Computed values

We ran DFT-r2SCAN on K2Na3Cd5O5F5 [#25] and found that its calculated electronic band gap is 0.7 eV.
When TlLu2AsSe2 [#166] is calculated with r²SCAN+rVV10, the calculated electronic band gap is 0.0 eV.
When PrSeS [#14] is calculated with DFT-r2SCAN (remark: 4f levels left out), the calculated electronic band gap is 1.0 eV.
We ran DFT-HSE06 on CsAu3Te2 [#194] and found that its calculated electronic band gap is 1.8 eV.